DFT results

| compound | space group | case | method | remark | result |
|---|---|---|---|---|---|
| SiH₂Cl₂ on fluorinated α-Al₂O₃(11̄02) with a terminal F coverage of 8.2 nm⁻² and a bridging F coverage of 8.2 nm⁻² | - | molecularly adsorbed at 0.82 per nm² | r²SCAN+rVV10 | not checked against measurements; the surface is metastable, as it has a lower form | binding energy to the surface (negative if bound) -0.32 eV |
| In-Ga-O in the amorphous phase (In:Ga at. ratio 3:1) | - | O atom (neighbours In at 2.03 Å (which has 4 O), In at 2.11 Å (5 O), In at 2.13 Å (6 O); 3.08 Å from the defect) at an O vacancy (charge +2; the missing O was bonded to 2 In and 1 Ga; nearest metals Ga at 2.0 Å, In at 2.5 Å, In at 3.0 Å, In at 3.2 Å and Ga at 3.4 Å) | HSE06 ΔSCF on r²SCAN geometries | not checked against measurements; a learned potential made the glass; includes a lasting rearrangement of the glass; without the cell's charged background, about 0.2 eV higher per unit of positive charge | oxygen 1s core-level binding energy minus its mean value in the film without defects -0.35 eV |
| ZrSi₂ | Cmcm | In in solid solution, chemical potentials bounded by the elemental phases or spontaneous vacancy formation, competing compounds not considered | r2SCAN | not checked against measurements | equilibrium activation energy for diffusion by the interstitial mechanism, relative to its most stable site (Zr-rich limit) 5.79 eV; equilibrium activation energy for diffusion by the interstitial mechanism, relative to its most stable site (Si-rich limit) 5.00 eV |
| breaking of the Si-N bond in a cluster model of SiCN, SiF₃-N(CH₃)₂, on reaction with H₃PO₄ in the aqueous phase | - | associative attack at 1 molar etchant, with 3 more water molecules included explicitly | PBE0-D3(BJ)/SMD//B3LYP-D4 | this method missed its lab check | G(product complex) − G(separated reactants) at 25 °C -99.3 kJ mol⁻¹ |